Within DFT-HSE06, Cu on In's site in zinc-blende InP (F-43m) (charge -2) is found to have a copper–phosphorus distance for the 4 closest phosphorus neighbors of 2.35 Å and a spring constant along the Cu–P axis for each of the 4 nearest P atoms of 2.7 eV/Å².